Simulation summary

GGA-PBEsol predicts that CoPd5 (P-62m) has a net magnetization of 0.65 μB/atom.
GGA-PBEsol gives tetragonal TmAgTe2 a net magnetization of 0.42 μB/atom.
GGA-PBEsol predicts that Cs2KMoBrF5 (#107) (+3% biaxial strain in the (001) plane, other dimensions held) has a net magnetization of 0.30 μB/atom.
PBEsol+SOC gives Fe4SbAs (#74) a net magnetization of 1.60 μB/atom.
GGA-PBEsol gives GdFe2Si2 (#139) (on the lattice of LaFe2Si2) a net magnetization of 1.39 μB/atom.
DFT-LDA predicts that PtNO2F6 (#65) (at 3 GPa) has a net magnetization of 0.10 μB/atom.
rVV10 gives 1T-VSe2 (P-3m1) (+3% shear strain between [1-100] and [11-20]) a net magnetization of 0.26 μB/atom.
rVV10 gives RuAlCl6 (#166) (-1% uniaxial strain along [0001]) (remark: not the ground state) a net magnetization of 0.00 μB/atom.
LDA+U predicts that vanadium dioxide(R) has a net magnetization of 0.33 μB/atom.
r2SCAN+SOC predicts that Mg2YFe2 (#139) has a net magnetization of 0.82 μB/atom.
PBEsol+SOC gives CoCrN2 (#186) (on the lattice of CoMoN2) a net magnetization of 0.57 μB/atom.
PBEsol+U predicts that EuCuSF (P4/nmm) has a net magnetization of 1.75 μB/atom.
DFT-LDA gives CuSiO3 (Pmma) (remark: not the ground state; doubtful: the run may have ended in a false, metastable or unconverged electronic or spin state) a net magnetization of 0.00 μB/atom.
WC gives SrMo2O4 (#141) a net magnetization of 0.00 μB/atom.
HSE06 hybrid DFT gives VFe3O6 (#146) (remark: not the ground state; doubtful) a net magnetization of 1.30 μB/atom.
r2SCANh gives AcCuSO6 (#149) a net magnetization of 0.22 μB/atom.
optB88-vdW+U+SOC predicts that MnTe (Cmc21) (-1.2% biaxial strain in the (100) plane) has a net magnetization of 0.00 μB/atom.
HSE06 hybrid DFT gives MgSc3Mn2 (#123) (on the lattice of MgSc3Ru2) a net magnetization of 1.12 μB/atom.
LDA+SOC gives MnCu4In (#216) a net magnetization of 0.66 μB/atom.
r2SCAN+SOC gives TaMoS3Te (#156) (-2% biaxial strain in the (0001) plane) (remark: doubtful: a missing or small moment may come from starting with too little spin, or none) a net magnetization of 0.01 μB/atom.
DFT-LDA predicts that Hf2Zr3VN6 (P-62m) has a net magnetization of 0.00 μB/atom.
HSE03 gives CaPr2S3 (P-3m1) (on the lattice of CaLu2S3) a net magnetization of 0.68 μB/atom.
HSE06 hybrid DFT predicts that FeCo3Pt2 (#10) has a net magnetization of 1.79 μB/atom.
r2SCAN+rVV10 gives MgTaNi2 (#225) (on the lattice of MgTaRu2) a net magnetization of 0.00 μB/atom.